Simulation summary

Crystal  Symmetry  System  Theory  Remark  Result
ordered Cs0.5K0.5Br  Fm-3m, no. 225  -  DFT-PBEsol  -  elastic constant C44 3.99 GPa; Poisson's ratio (Hill average) 0.322; longitudinal speed of sound in a polycrystal 2.552 km/s; transverse speed of sound in a polycrystal 1.309 km/s; elastic Debye temperature 133.6 K
Zr2MgIn  I4/mmm, no. 139  -  DFT-PBEsol  -  lowest optical phonon at the zone centre (negative if imaginary) 114.5 cm⁻¹; resistivity from phonons at 300 K (in the basal plane) 23.35 μΩ cm; resistivity from phonons at 300 K (along c) 64.60 μΩ cm; electron-phonon coupling constant λ 0.490; electrons' mean free path at 300 K 4.551 nm
Cs2Rb2OBr2  I4/mmm, no. 139  -  DFT-PBEsol  -  bulk modulus 13 GPa
YRhTe  F-43m, no. 216  -  SevenNet-0 (machine-learned potential)  -  volume 23.4 Å³ per atom
In2AlNSb2  I-4m2, no. 119  -  DFT (LDA)  -  formation energy 0.04 eV per atom
WPt5  R32, no. 155  -  DFT-PBEsol  -  density of states within about 0.2 eV of the Fermi level 0.885 states/eV per atom; shear modulus (Hill average) 95.52 GPa; Young's modulus (Hill average) 259.8 GPa; elastic constant C11 457.8 GPa; elastic constant C12 239.6 GPa; elastic constant C13 227.3 GPa
Sr2AsBr  R-3m  +3.6% biaxial strain in the (0001) plane  WC  -  volume 33.1 Å³ per atom
L10 TiGa  P4/mmm  -  DFT-PBEsol  -  density of states within about 0.2 eV of the Fermi level 0.705 states/eV per atom; mean Fermi velocity 4.191 10⁵ m/s
AgCuCdSnS4  I-4  -  DFT-PBEsol  -  bulk modulus 68 GPa
NbSi2C3  P3m1  -  PET-OMat-S (machine-learned potential)  -  bulk modulus 192 GPa
B4N2PAs  P3m1, no. 156  -  DFT-PBEsol  -  lowest optical phonon at the zone centre (negative if imaginary) 145.3 cm⁻¹
Mg3PI3  Pm, no. 6  -  HSE03  -  theoretical smallest direct gap 3.011 eV
ZrPt2Se4Te2  P3m1  -  rVV10  -  volume 24.8 Å³ per atom
YZrIr2Al  I-4m2, no. 119  -1.2% uniaxial strain along [001]  DFT (r2SCAN)  -  density of states within about 0.2 eV of the Fermi level 0.738 states/eV per atom; energy relative to the unstrained cell 1.215 meV/atom; uniaxial stress, positive in tension -1.674 GPa
Cs2Rb2Au2HCl  P2/m, no. 10  -  DFT-PBEsol  doubtful  hole mass (harmonic mean over directions) 0.712 m_e
Ni2CuAl3  Cmmm, no. 65  -  HSE12s  -  volume 12.1 Å³ per atom
SnPbCd2SeTe3  Pm, no. 6  -  DFT (r2SCAN)  -  electron effective mass 0.15 electron masses
V2Zn5Fe  C222, no. 21  on the lattice of V2AlZn5  v2-sregTM  -  density of states within about 0.2 eV of the Fermi level 0.848 states/eV per atom; spin polarisation near the Fermi level -4.57 %; largest spin moment on one atom 2.556 μB
BeCd2O3  Imm2, no. 44  -2.4% biaxial strain in the (001) plane  hybrid DFT (HSE06)  -  theoretical band gap 1.94 eV
CoIrGe2  Pmn2_1, no. 31  +2% uniaxial strain along [010]  hybrid DFT (HSE06)  doubtful: it relaxed to a cell whose proportions differ from the given one's by over 8%  volume 14.0 Å³ per atom
ordered Cd0.25Hg0.25Zn0.5Se  P3m1, no. 156  -  DFT (r2SCAN)  -  hole mass (harmonic mean over directions) 0.211 m_e
CrGe  P2_13, no. 198  +0.5% biaxial strain in the (001) plane  HISS  -  magnetic moment 1.95 μB per atom
BaSiO3  R-3m  -1.5% uniaxial strain along [1-100]  r²SCAN+D4  -  theoretical smallest direct gap 4.789 eV
Li9Bi2Sb  Immm, no. 71  -  PET-OMAD-S (machine-learned potential)  -  transverse speed of sound in a polycrystal 2.087 km/s; elastic Debye temperature 262.6 K